Calculations on germanium monoxide (Pmn2<sub>1</sub>, orthorhombic) with r²SCAN+rVV10 yield an electron effective mass along a of 0.36 m_0, an electron m* (∥ b) of 0.44 m_0 and an effective mass of electrons along the crystallographic c axis of 0.46 m_0.